Pt2AgZn2, thin film exposing the (100) face, about 7 Å thick (on the ordered crystal's own axes), with Ni for the outermost Pt | DFT-PBEsol | mean nearest-neighbour distance 2.469 Å | thickness d from the bottommost to the topmost atom 6.286 Å | nearest-neighbor distance between a substituted site and the rest of the film 2.395 Å
SrAu3Sn2(100) in No. 12, 8.3 Å film | DFT-r2SCAN | mean nearest-neighbour distance 2.803 Å | z_max − z_min of the slab's atomic positions 7.233 Å | shortest nearest-neighbor distance 2.684 Å
Mg6RhAg(100) in No. 139, 11.4 Å film | DFT-r2SCAN | mean nearest-neighbour distance 2.784 Å | z_max − z_min of the slab's atomic positions 9.450 Å | shortest nearest-neighbor distance 2.596 Å
TaNb2Co9(0001) in No. 166, 6.2 Å film | DFT-PBEsol | mean nearest-neighbour distance 2.499 Å | z_max − z_min of the slab's atomic positions 4.062 Å | shortest nearest-neighbor distance 2.495 Å